Formula & Case & Functional & Remark & In 3d core-level binding energy shift relative to the In average in the defect-free film [eV] \\
\hline
low-density amorphous InGaZnO$_4$ (5.24 g/cm³) & In atom (with a share of the trapped electrons; neighbours O at 2.11, 2.15, 2.29 and 2.42 Å; nearest metal Zn at 2.61 Å; 2.18 Å from the defect) at an O vacancy holding one H (charge -1; as H on metal; the missing O was bonded to 1 In, 1 Ga and 1 Zn; nearest metals Zn at 1.5 Å, Ga at 1.9 Å, In at 2.2 Å, Zn at 2.7 Å and In at 3.1 Å) & r2SCAN ΔSCF & not checked against measurements; a learned potential made the glass; metals trap two of the electrons, and in HSE06 such forms are almost never as stable as charge +1; without the cell's charged background, about 0.2 eV higher per unit of positive charge & -0.32 \\